Computed values

[SevenNet-l3i5 (machine-learned potential)] YSc6AlN8 in Pm: shear modulus (Hill average) = 80.71 GPa, Young's modulus (Hill average) = 212.1 GPa
[MACE-MPA-0 (machine-learned potential)] AuCu3-type ScGa3: shear modulus (Hill average) = 43.19 GPa, Young's modulus (Hill average) = 110.7 GPa, elastic constant C11 = 134.5 GPa, elastic constant C12 = 59.24 GPa, elastic constant C44 = 47.35 GPa, Poisson's ratio (Hill average) = 0.281
[PET-OMat-S (machine-learned potential)] 3R-copper aluminum oxide: shear modulus (Hill average) = 74.35 GPa, Young's modulus (Hill average) = 194.0 GPa, elastic constant C11 = 279.0 GPa, elastic constant C12 = 70.85 GPa, elastic constant C13 = 81.64 GPa, elastic constant C33 = 526.8 GPa
[DFT-PBEsol] tantalum arsenide (TaAs) in I41md: shear modulus (Hill average) = 98.10 GPa, Young's modulus (Hill average) = 251.3 GPa, elastic constant C11 = 310.3 GPa, elastic constant C12 = 166.9 GPa, elastic constant C13 = 132.4 GPa, elastic constant C33 = 255.1 GPa